Computed values

Within DD-PBE0 on HSE06 geometries, the Zn-Zn pair (Zn_Ga–Zn_Ga) in wurtzite GaN (charge 0, spin 1, about Cs symmetry, nucleus: Ga with 4 N at 1.93 to 1.95 Å, 1.93 Å from the atom with the most spin) (remark: probably depends on the cell's size; the sign means little, as η is near 1) is found to have a ⁶⁹Ga quadrupole coupling constant of 3.29 MHz.
Within r2SCAN molecular dynamics, one impact of a neutral 50 eV Ar atom on reconstructed β-Si3N4(0001) without any termination (incident at 75° from the normal, on a line that passes 0.98 Å from N at the top and 1.38 Å from Si 0.6 Å below the top, slab at 0 K, depths below the host's highest atom, negative above it) (remark: one trajectory, not a mean) is found to have a nearest-neighbor distance of the projectile at t = 0.8 fs of 3.42 Å, a nearest-neighbor distance of the projectile at t = 5 fs of 3.19 Å, a nearest-neighbor distance of the projectile at t = 9.2 fs of 3.08 Å, a nearest-neighbor distance of the projectile at t = 13.4 fs of 3.11 Å, a nearest-neighbor distance of the projectile at t = 17.6 fs of 3.19 Å and a nearest-neighbor distance of the projectile at t = 21.8 fs of 2.95 Å.
Within r2SCAN meta-GGA, an O atom (of a hydroxyl; neighbours Ga at 1.96 Å (which has 5 O), Ga at 2.22 Å (5 O), In at 2.29 Å (4 O); H at 0.972 Å; 0.97 Å from the defect) at interstitial H (charge -1; as a hydroxyl; nearest metals Ga at 2.5 Å, Ga at 2.5 Å, Ga at 2.8 Å, In at 2.8 Å and In at 3.0 Å) in amorphous In-Ga-Zn oxide (In:Ga:Zn = 1:2:1) (remark: such values missed their lab check; a learned potential made the glass; it may ionize in a larger cell; metals trap two of the electrons, and in HSE06 such forms are almost never as stable as charge +1; includes a lasting rearrangement of the glass) is found to have an oxygen-17 quadrupolar coupling C_Q of -5.85 MHz and a η (EFG) of 0.58.
Within HSE06 on r2SCAN geometries, an O atom (bonded to 2 In, 1 Ga and 1 Zn; 3.46 Å from the defect) at an O vacancy (charge +2; the missing O was bonded to 2 In and 1 Ga; nearest metals Ga at 1.8 Å, In at 2.4 Å, In at 2.6 Å, Zn at 3.2 Å and In at 3.5 Å) in In-Ga-Zn oxide (amorphous, 5:1:6 metal atomic ratio) (remark: such values missed their lab check; a learned potential made the glass) is found to have an oxygen-17 quadrupolar coupling C_Q of -2.05 MHz.